DFT results

According to optPBE-vdW, the (10-10) surface of Sr6AlSb2 (P-62m) (22.4 Å film) has a work function of 2.86 eV. According to LDA, Hf$_2$CuSi$_4$(001) (Cmcm) (7.3 Å thick layer) has a density of states within about 0.2 eV of the Fermi level of 0.454 states/eV per atom. According to vdW-DF2, Ba$_2$CuO$_3$ (Immm) (remark: doubtful: a missing or small moment may come from starting with too little spin, or none) has a density of states within about 0.4 eV of the Fermi level of 0.127 states/eV per atom. At the PET-OMat-S (machine-learned potential) level, As substituting for Te in Cu2ZnSiSe2Te2 (C2) (1 in 12) shows a substitution energy of 0.34 eV.